DFT results

Within DFT-PBE, the (11-20) surface plane of trigonal Ba2 O1 S1 [P3m1] (9.2 Å thick film) is found to have an ionization potential of 3.89 eV. Within revPBE+D3(BJ), a 2D sheet of monoclinic Bi1 Sb3 Se2 Te4 [Cm] (thickness of 2 layers) is found to have an ionization potential of 4.79 eV. The (010) surface plane of monoclinic Al1 As4 Ga3 [Cm] (4.1 Å thick film) was studied in DFT-PBE, where its ionization potential equals 5.57 eV. Within DFT (LDA), the (001) surface plane of cubic rubidium fluoride [Fm-3m] (8.2 Å thick film) is found to have an ionization potential of 6.10 eV. Within HSE06@PBE, the (110) surface plane of zinc-blende aluminum phosphide [F-43m] (13.6 Å thick film) is found to have an ionization potential of 6.18 eV. The (11-20) surface plane of alpha-NaFeO2-type potassium bismuth sulfide (8.2 Å thick film) was studied in DFT-PBEsol, where its ionization potential equals 4.45 eV. A (110)-oriented film of N2 Sc1 Y1 (parent-cubic {100} orientation, thickness of about 10 Å, with replacement of the outermost yttrium by gallium) was studied in hybrid DFT (HSE06), where its ionization potential equals 5.25 eV. Within DFT-PBEsol, a neutral Sn vacancy (next to 3 S and 3 Se) in a sheet of Sn3S4Se2 (27-atom cell) (remark: doubtful) is found to have an ionization potential of 5.54 eV. Within HSEsol, a (11-20)-oriented film of Cu1 La1 O2 (approximately 8 Å thick, with Al on the outermost La sites) is found to have an ionization potential of 6.36 eV. The (100) surface plane of orthorhombic Al2 As3 Ga1 [Imm2] (8.0 Å thick film) was studied in PW91, where its ionization potential equals 5.17 eV. Within DFT-PBE, the (0001) surface of geikielite (MgTiO3) [R-3] (14.0 Å film) is found to have an ionization potential of 4.29 eV. Within PBE+D3(BJ), a 2D sheet of Bi2 Sb4 Se6 Te3 is found to have an ionization potential of 5.48 eV.